Simulation summary

compound  space group  theory  lattice parameter a [Å]  unit-cell parameter c [Å]
Ca2TiRh4As3  P-4m2  r2SCAN  4.049  10.78